At the r2SCAN+SOC level, a neutral Ru-on-Ta antisite in TaRu5 (C2/c) (36-atom cell, Ru-rich) (remark: doubtful: it includes the strain energy of another functional's geometry) shows a defect formation enthalpy ΔH$_f$ of 0.38 eV.
At the r2SCANh+SOC level, monoclinic Sc$_2$TlInSe$_4$ (P2/m, #10) shows a theoretical band gap of 0.80 eV.